First-principles data

crystal & symmetry & case & functional & remark & heat of formation [eV/atom] & experiment \\
\hline
FeSi-type SbZr & - & - & TM & - & -0.89 & - \\
W3S2Se2Te2 & P3m1 & P3m1 order with 4% unlike pairs & LDA & doubtful: it includes the strain energy of another functional's geometry & -0.52 & - \\
MgAg2SiTe4 & I-42m & - & r2SCAN+D3(BJ) & doubtful: it includes the strain energy of another functional's geometry & -0.30 & - \\
W5Ge & Cmmm & - & SevenNet-l3i5 (machine-learned potential) & - & 0.05 & - \\
AgCu3Mo2Ta2 & P4mm, No. 99 & - & SCAN & doubtful: it includes the strain energy of another functional's geometry & 0.23 & - \\
Co6Ge3Ni2Si & P3m1, No. 156 & - & LDA & doubtful: it includes the strain energy of another functional's geometry & -0.31 & - \\
Ga5P4Sb & R3m, No. 160 & - & rMS-RPBEl & doubtful: it includes the strain energy of another functional's geometry & -0.29 & - \\
Ge3LaMg4 & P4/mmm, No. 123 & - & r2SCAN & - & -0.49 & - \\
C3H5AuClN & P21/m & - & r2SCAN+D4 & doubtful: it includes the strain energy of another functional's geometry & -0.14 & - \\
Ni6CoSi7 & P4/mmm & - & PBEsol & - & -0.40 & - \\
C2Pd6Si & P-6, No. 174 & - & HSE06 & doubtful: it includes the strain energy of another functional's geometry & 0.17 & - \\
As2In3N & Imm2, No. 44 & - & SevenNet-l3i5 (machine-learned potential) & - & -0.02 & - \\
Sb2CuCS2 & P3m1 & - & PBEsol & - & 0.37 & - \\
chalcopyrite copper indium telluride & - & - & PET-MAD-S 1.6 (machine-learned potential) & - & -0.37 & formation enthalpy -107.1 kJ/mol \\
CoPtTiZn & I-4m2, No. 119 & - & MACE-MPA-0 (machine-learned potential) & - & -0.56 & - \\
CdPb2S4Sn & R-3m, No. 166 & - & PBEsol & - & -0.53 & - \\